First-principles data

| Formula | Symmetry | System | Method | Remark | Result | measured |
|---|---|---|---|---|---|---|
| CuSiZr | Pnma | substitutional Zn impurity at the Cu site (Zn_Cu), 1 out of 8 | TASK | - | density of states within about 0.4 eV of the Fermi level 0.363 states/eV per atom | - |
| α-TiCl3 | R-3 | sheet, 2 layers | r2SCAN+rVV10 | - | largest spin moment on one atom 0.906 μB | - |
| SrRhAs | P63/mmc | (11-20) surface, 8.3 Å film | GGA-PBEsol | - | surface energy 1.04 J/m2 | - |
| Ge₆NbSc₉ | P6̄ | close dopant pair | r²SCAN | - | shortest distance between the two Nb atoms 2.701 Å | - |
| BaCaP₂Zn | Cmc2₁ | (1 0 0) facet, 8.3 Å thick | GGA-PBEsol | - | electron affinity 2.59 eV | - |
| Mn₂S₆Ti | P3̄m1 | neutral Ti antisite on the Mn site (Ti_Mn), 36-atom cell, chemical potentials of the pure elements | LDA | doubtful: it includes the strain energy of another functional's geometry | defect formation energy -2.22 eV | - |
| Ba₄O₁₂RuTa₂Zr | R3̄m | - | r²SCAN | - | volume 14.6 Å³/atom | - |
| Co₄Hf₅Pd | P4/mmm | neutral Pd antisite on the Hf site (Pd_Hf) (site 1 of 3), 40-atom host supercell | GGA-PBEsol | doubtful | net spin moment of the cell 4.025 μB | - |
| Ru2IrCo4 | R3m | (11-20) surface, 5.2 Å film | MACE-MPA-0 (machine-learned potential) | - | surface energy 2.39 J/m2 | - |
| BrC₂CsN₂Ni | I4/mmm | neutral C antisite on the N site (C_N), 28-atom host supercell | r²SCAN | doubtful: the result may have an error that comes from the set-up or the analysis | mean outward shift of the defect site's first shell of neighbours -0.136 Å; largest shift of a host atom 0.200 Å | - |
| ε-molybdenum trioxide | - | - | HISS | - | computed widest gap near the Fermi level 3.908 eV; computed gap between filled and empty levels 3.908 eV | MoO3 (Pnma): optical gap 3.1 eV (commercial sample, approximate, optical absorption edge) |
| GeSn₄Te₅ | I4 | - | GGA-PBEsol | - | volume 30.2 Å³/atom | - |
| Pt8Zn4Si3Ge | Cm | - | MACE-MPA-0 (machine-learned potential) | - | transverse speed of sound in a polycrystal 1.789 km/s; elastic Debye temperature 236.5 K | - |
| CSb₂Ti₆ | Fm3̄m | (1 0 1) facet, 4.8 Å thick | GGA-PBEsol | - | density of states within about 0.2 eV of the Fermi level 1.302 states/eV per atom | - |
| Pt₅WZn₄ | P4/mmm | (1 1 0) facet, 3.9 Å thick | HSE | doubtful: it includes the strain energy of another functional's geometry | surface energy 1.95 J/m2 | - |
| Cu₂I₃Rb | Pnma | - | SevenNet-l3i5 (machine-learned potential) | - | volume 36.0 Å³/atom | - |
| Ir8Pd | I4/mmm | (001) surface, 3.8 Å film | GGA-PBEsol | - | work function 5.76 eV | - |
| AgHgIS | P2₁2₁2₁ | (0 1 0) facet, 11.3 Å thick | LDA | - | ionization energy 6.02 eV | - |
| BaCoSi | P4/nmm | (1 0 0) facet, 7.8 Å thick | GGA-PBEsol | - | density of states within about 0.2 eV of the Fermi level 0.751 states/eV per atom; largest spin moment on one atom 0.000 μB | - |
| AlFe₂ | - | film, in (0001) orientation,, parent-cubic {111} orientation, with a thickness of about 10 Å | WC | - | density of states within about 0.2 eV of the Fermi level 0.520 states/eV per atom; spin polarisation near the Fermi level -16.86 %; largest spin moment on one atom 2.518 μB | - |
| AuCu3-type uranium trialuminide | - | (1 1 1) facet, 4.9 Å thick | PBEsol+SOC | not the ground state | work function 3.75 eV | - |
| Pb₄S₄SeSr₄Te₃ | R3m | - | LC-ωPBE | doubtful: it includes the strain energy of another functional's geometry | energy of mixing from SrPbSSe and SrPbSTe in the R3m structure 9.398 meV/atom | - |
| IrMgNi₂O₆ | R3 | neutral Ni antisite on the Ir site (Ni_Ir), 40-atom cell, chemical potentials of the pure elements | GGA-PBEsol | - | defect formation energy -0.06 eV | - |
| CdSc₆SiZn₄ | Cmmm | - | r2SCAN+D3(BJ) | - | volume 18.4 Å³/atom | - |